Computed values

tetragonal (P42/nmc) ZrO2 with Al on 3.12% of the cation sites and Cl on 1.56% of the anion sites, stress-free, one quasi-random Zr31AlO63Cl cell; r2SCAN+rVV10 (remark: not checked against measurements); minimum pseudocubic lattice parameter: 5.091 angstrom; intermediate pseudocubic lattice parameter: 5.091 angstrom; long-axis lattice parameter of the pseudocubic cell: 5.224 angstrom
diffusion of the pair of substitutional Sn and a vacancy on Si sites along the (114)[1-10] symmetric tilt grain boundary in C11b MoSi2; RPBE (remark: not checked against measurements; may be too low, as the bulk's cell is small); migration barrier in the easiest direction minus the bulk's, plus the segregation energy: -1.41 eV
β-phase PbF2(111), ligand transfer F* + SiCl2(CH3)2 → Cl* + SiFCl(CH3)2, which hands Cl to a top Pb atom (originally bonded to 7 F), 1.35 nm² slab cell; HSE06-D3(BJ)//r2SCAN+rVV10 (remark: r2SCAN+rVV10 missed its lab check on barriers; a barrierless path may exist; a lower path may exist; a more strongly bound state lies off this path); Ea,overall (largest rise from any state to a later one, incl. desorption): 0.26 eV
4H-SiC (P63mc), Cl on C's site next to interstitial N, in its lowest form at each charge; DFT-HSE06 (remark: not checked against measurements); formation enthalpy change of the defect in charge state -1 with +2% equibiaxial strain in the (001) plane, Fermi energy at the valence-band edge: -1255 meV
interstitial H in amorphous In-Ga-Zn oxide (In:Ga:Zn = 2:2:1), 168-atom sample no. 8, Fermi level at the conduction band minimum, against ½H2; HISS (remark: a learned potential made the glass; the activation energy is too high, to judge by measurements); formation plus migration energy for long-range diffusion, from the lowest-energy site, charge state +1: 0.57 eV
cubic BN (F-43m, no. 216), Mn substituting for B, total spin moment of 3 μB in the +1 charge state and 4 μB in the 0 charge state, with a metastable structure in the +1 charge state; HSE06 + one-dimensional multiphonon theory (remark: from an extrapolated curve; such values missed their lab check badly, and real capture can be far faster); hole trapping cross-section at 300 K, direct multiphonon mechanism, trap charge 0 before capture: 8.3e-18 cm²; hole trapping cross-section at 150 K, direct multiphonon mechanism, trap charge 0 before capture: 9.2e-18 cm²; hole trapping cross-section at 450 K, direct multiphonon mechanism, trap charge 0 before capture: 1.1e-17 cm²; direct multiphonon rate coefficient for hole capture at T = 300 K into the defect with initial charge q = 0: 9.7e-11 cm³/s; activation energy of the hole capture cross section near 300 K for charge state 0: 0.01 eV
a-Ga2O3, H atom (neighbours Ga at 1.54 Å (which has 3 O), Ga at 2.15 Å (5 O); nearest O at 2.35 and 2.38 Å) at interstitial H (charge -1; as H on metal; nearest metals Ga at 1.5 Å, Ga at 2.2 Å, Ga at 2.7 Å, Ga at 2.8 Å and Ga at 2.9 Å); LAK on r2SCAN geometries (remark: such values missed their lab check, which had only other elements; a learned potential made the glass; usually not the lowest form at this charge); nuclear quadrupole coupling constant C_Q of ²H: 0.088 MHz; quadrupolar asymmetry: 0.11
monoclinic (P21/c) Hf0.5Zr0.5O2 with Sn on 6.25% of the cation sites, clamped to the polar phase's (001) plane at +2% biaxial strain, in its own lowest orientation, one quasi-random Hf15Zr15Sn2O64 cell; HSE06 on r2SCAN+rVV10 geometries (remark: not checked against measurements); HOMO offset relative to the polar Pca2_1 film, with levels aligned at the anions: 0.07 eV; ΔE_CBM vs polar Pca21 film (anion alignment): -0.14 eV
GaN, defect pair of a Li interstitial defect and Fe substituting for Ga, charge +1, spin 5/2, about Cs symmetry, nucleus: N with 3 Ga at 1.94 to 1.95 Å and 1 Fe at 1.97 Å, 1.97 Å from the atom with the most spin; DFT-HSE06; ¹⁴N Fermi contact hyperfine constant: 5.12 MHz; ¹⁴N dipolar HFCC A_dip (A∥ = A_iso + 2A_dip): 0.96 MHz; quadrupolar coupling constant CQ for nitrogen-14: -0.67 MHz; η_EFG: 0.05; Voronoi spin population of the atom: 0.167 electrons; s-orbital spin population in the atom's PAW sphere: 0.010 electrons
A-type La2O3, defect pair of N substituting for O and Ge substituting for La, charge +1, spin 1/2, on the O site with 4 La at a mean 2.39 Å, about C1 symmetry, nucleus: La with 7 O at 2.34 to 2.88 Å and 1 N at 3.04 Å, 3.04 Å from the atom with the most spin; r2SCAN on HSE06 geometries (remark: this charge is never the stable one; the isotropic part lacks core polarization); ¹³⁹La Fermi contact hyperfine coupling: -13.1 MHz; axial component T of the ¹³⁹La A-tensor (A∥ = a_iso + 2T): -0.28 MHz
hydrogen interstitial (H_i) in amorphous In-Sn oxide with In:Sn = 9:1, N = 153 atoms, sample 1; DFT-r2SCAN (remark: a learned potential made the glass; the activation energy is too high, to judge by measurements on In-Ga-Zn oxides); percolation threshold energy for long-range hopping above the most stable site, charge state +1: 1.31 eV
P on Ge's site with added H near the interface of pseudomorphic Si0.5Ge0.5 on Si(001), at a depth of 3.5 Å in the Si0.5Ge0.5 from interface 1; DFT-HSE06 (remark: one site in one model; the passivant doesn't stay bonded at the defect); total spin moment in charge state 0: 0.00 μ_B
rhombohedral YOF (R-3m), H on O's site; DD-RSH-CAM (remark: this charge state isn't settled); r_min(H–Y), charge state q = -5: 2.23 angstrom; hydrogen displacement from the lattice site in the -5 charge state: 1.83 angstrom
the reaction SiHI2* → SiI2* + H* on Si-terminated Mo5Si3(110); RPBE//rev-vdW-DF2 (remark: not checked against measurements); ΔE_rxn (species adsorbed separately): -0.16 eV
interstitial H in amorphous In-Ga-Sn-O with an In:Ga:Sn atomic ratio of 4:1:1; DFT-r2SCAN (remark: a learned potential made the glass; the activation energy is too high, to judge by measurements on In-Ga-Zn oxides); inter-sample standard deviation of the long-range activation barrier for migration from the deepest site, charge state +1: 0.11 eV
the reaction Si3H8* → SiH3SiH2* + SiH3* on Si-terminated C54-TiSi2(111) precovered with 3.7 N(CH3)2 per nm², 1.36 nm² cell; rev-vdW-DF2 (remark: not checked against measurements; an adsorbed state may be short-lived; it may split as it lands); ΔE_rxn (species adsorbed separately): -0.04 eV
tetragonal TiAlN2 (I41/amd, no. 141), one excess W atom, ordered alloy, substituting for one Al, which it kicked out; DFT-r2SCAN; QTAIM atomic charge q(W): 1.51 e; μ(W): 0.01 μ_B; Ω_rel: 24.0 Å³; shortest W-N interatomic distance: 2.11 angstrom
zinc-blende ZnS (F-43m), Cr on Zn's site, in its lowest form at each charge; DD-r2SCAN (remark: not checked against measurements); principal value of the isotropic elastic dipole tensor, P, for q = -1 and EF = E_VBM (positive = expansive): 2.0 eV
second intermediate in the aqueous cleavage of the Ge-Ge bond of Ge(OH)3-GeH3 (a cluster model of germanium) by water (helped by NH3), 3 further explicit waters, etchant at 1 mol/L, associative path; at this point: with the bond broken and a new group on the center; B3LYP-D4/C-PCM; length of the Ge–Ge bond to the leaving group: 4.092 angstrom
amorphous SiO2 after drying, with 1.4 free OH/nm² and exposed, strained Si centers, Al atom (in C2H6Al; bonded to 2 C, and to 2 O of the surface) of the adsorbed product of the step O-H* + AlMe3 → O-AlMe2* + CH4, surface coverage 0.69 nm⁻²; HSE06 ΔSCF on r2SCAN+rVV10 geometries (remark: its lab check passed, but had no case like this; one small patch, and a learned potential made the glass; the surface is metastable, as it has a lower form; its calibration, in a metal, may not carry over; the product may have lower forms); Al 2p3/2 core-level binding energy (CLBE, from the surface's pre-adsorption vacuum level, aligned to one measured peak): 79.02 eV
diamond (C), substitutional W, q = -1, 1 unpaired spin, defect density 1e20 cm⁻³, RTA at 300 K without phonon-carrier scattering; HSE06 (partly with r2SCAN force constants) + T-matrix and Boltzmann transport (remark: the same calculation in r2SCAN missed its lab check on dopants that give free carriers; leaves out scattering by the defect's spin or reorientation; rough, as its electronic state depends on the k-points; the force constants are rough); upper cutoff frequency for 50% of the cumulative phonon thermal conductivity: 12 THz; MFP at the 50% point of the phonon thermal conductivity accumulation function: 120 nm
unterminated a-InGaZnO4 slab, etch step *GaF + HF(g) → *GaF-F + H (on 1 O), where F is shared with In (HF splitting its H-F bond; once the site has reacted with 1 HF), at a site with one Ga that starts bonded to O at 1.87, O at 1.89, O at 1.90, O at 1.94 and F at 2.20 Å, 1.16 nm² cell; RPBE//r2SCAN+rVV10 (remark: not checked against measurements; a barrierless path may exist; a higher saddle may lie on the way; one patch of a glass that a learned potential made; the product is barely a minimum; the reference surface relaxed to a lower form; the saddle covers only a later part of the step; the saddle covers only part of the step); reverse barrier: -0.08 eV
amorphous mixed oxide of indium, gallium and zinc in the atomic proportions 1:4:1, In atom (neighbours O at 2.08, 2.16, 2.20, 2.34 and 2.43 Å; H at 1.84 Å; nearest metal Ga at 3.19 Å; 1.84 Å from the defect) at an O vacancy holding one H (charge -1; as H on metal; the missing O was bonded to 1 In, 2 Ga and 1 Zn; nearest metals Zn at 2.1 Å, In at 2.2 Å, Ga at 2.2 Å, Ga at 2.8 Å and Zn at 3.1 Å); LAK ΔSCF on r2SCAN geometries (remark: not checked against measurements; a learned potential made the glass; it may ionize in a larger cell; metals trap two of the electrons, and in HSE06 such forms are almost never as stable as charge +1; without the cell's charged background, about 0.2 eV higher per unit of positive charge); ΔBE(In 3d) relative to the In mean in the defect-free film: -0.67 eV
amorphous In-Zn oxide (In:Zn = 5:1), O atom (neighbours In at 2.06 Å (which has 6 O), In at 2.07 Å (6 O), In at 2.20 Å (6 O)), defect-free, quenched sample 3, 1 eV broadening, energy scale calibrated to ZnO's measured peak; r2SCAN with half a core hole (remark: such values missed their lab check; a learned potential made the glass); X-ray absorption onset E_onset at the O K edge (0.25 Mb criterion): 531.26 eV; centre of gravity of the oxygen K-edge X-ray absorption spectrum over 528–548 eV: 538.34 eV; O K-edge XANES peak energy (peak 1 of 2): 533.2 eV; hν at the 2nd of 2 O K-edge absorption maxima: 536.6 eV
amorphous mixed oxide of indium, gallium and zinc in the atomic proportions 3:2:1, In atom (with a share of the trapped electrons; neighbours O at 2.11, 2.18, 2.21 and 2.37 Å; nearest metal In at 2.88 Å; 5.15 Å from the defect) at interstitial H (charge -1; as a hydroxyl; nearest metals Zn at 2.4 Å, Zn at 2.6 Å, Ga at 2.7 Å, In at 2.7 Å and In at 3.0 Å); DFT-r2SCAN (remark: such values missed their lab check, which had only other elements; a learned potential made the glass; metals trap two of the electrons, and in HSE06 such forms are almost never as stable as charge +1; includes a lasting rearrangement of the glass); C_Q (e²qQ/h) of ¹¹⁵In: 372 MHz; quadrupolar asymmetry: 0.09
adsorbate-free Mo(110), Si atom (in SiH2; bonded to 2 H, and to 4 Mo of the surface) of reacted SiH3Cl (split into SiH2 (on Mo), H (on Mo) and Cl (on Mo)), surface coverage 0.89 nm⁻²; RPBE ΔSCF on r2SCAN+rVV10 geometries (remark: its lab check passed, but had no case like this; other products may be lower); Si 2p3/2 core-level binding energy relative to EF (calibrated against one experimental peak): 99.20 eV
individual gold atom adsorbed on the (110) surface of copper under an equibiaxial compressive strain of 3%; transition-state theory on r2SCAN+rVV10 (remark: not checked against measurements; the prefactor is assumed, and may be tenfold off); adatom-surface atom exchange rate per path at 25 °C: 1.2e+08 s⁻¹; adatom-surface atom exchange rate per path at 100 °C: 8.1e+08 s⁻¹; adatom-surface atom exchange rate per path at 250 °C: 7.1e+09 s⁻¹; adatom-surface atom exchange rate per path at 400 °C: 2.4e+10 s⁻¹
monoclinic ZrO2, defect pair of Ta substituting for Zr and Si substituting for Zr, charge 0, spin 1/2, about C1 symmetry, nucleus: Zr with 7 O at 2.04 to 2.28 Å, 3.47 Å from the atom with the most spin; DFT-HSE06 (remark: this charge is never the stable one); Voronoi spin population of the atom: 0.011 electrons; s-orbital spin population in the atom's PAW sphere: 0.003 electrons; spin-up minus spin-down p occupation in the atom's PAW sphere: 0.001 electrons; d-orbital spin population in the atom's PAW sphere: 0.009 electrons
wurtzite AlN (P63mc), C on N's site next to Si on Al's site, charge +1, spin 1/2, about Cs symmetry, nucleus: N with 4 Al at 1.87 to 1.93 Å, 3.07 Å from the atom with the most spin; DFT-HSE06; spin-up minus spin-down p occupation in the atom's PAW sphere: 0.047 electrons
reaction Zr(C2H5)CpCl2* → ZrCpCl2* + C2H5* on Al-terminated D023-ZrAl3(110); rev-vdW-DF2; d(Zr–C) at the transition state for the bond being cleaved: 3.30 angstrom; magnitude of the imaginary vibrational wavenumber at the saddle point, slab kept rigid: 47 cm⁻¹; net Bader charge on the adsorbate in the activated complex: -1.15 e; zero-point vibrational energy correction to the forward reaction barrier: -0.01 eV
S on Si's site near the interface of pseudomorphic Si0.75Ge0.25 on Si(001), depth 2.1 Å in Si (interface 1), site coordinated by 4 Si; DFT-HSE06 (remark: one site in one model; this method missed its lab check); (+2/+1) charge transition level above the VBM of Si0.75Ge0.25: 0.21 eV; EC − Et (+2/+1, Si0.75Ge0.25): 0.70 eV; defect level (+2/+1) above EV of silicon: 0.48 eV; EC − Et (+2/+1, Si): 0.65 eV; (+1/0) charge transition level above the VBM of Si0.75Ge0.25: 0.69 eV; EC − Et (+1/0, Si0.75Ge0.25): 0.22 eV
amorphous mixed oxide of indium, gallium and zinc in the atomic proportions 2:1:2, O atom (bonded to 2 In, 1 Ga and 1 Zn; 2.49 Å from the defect) at an O vacancy with one H 3.5 Å away (charge -1; as H on metal; the missing O was bonded to 1 In, 1 Ga and 1 Zn; the metals nearest to the vacant site are Zn at 1.7 Å, In at 1.9 Å, In at 2.4 Å, Zn at 3.3 Å and In at 3.4 Å); LAK on r2SCAN geometries (remark: such values missed their lab check; a learned potential made the glass; it may ionize in a larger cell; metals trap two of the electrons, and in HSE06 such forms are almost never as stable as charge +1); ¹⁷O quadrupolar coupling constant C_Q: 4.06 MHz